Calculated properties

Formula & Theory & Remark & Result \\
\hline
Au2Ga/BP(001) Schottky contact & r²SCAN & - & interfacial energy per unit area (γ_int) 0.73 J/m2 \\
YBO3(100) [Cmcm] covered by NdSb(100) [Fm-3m] & r2SCAN+rVV10 with HSE06 band edges & this method failed a lab check: a barrier's change between two metals on one substrate; 4f levels left out & n-type barrier height 2.56 eV; p-type barrier height 4.56 eV \\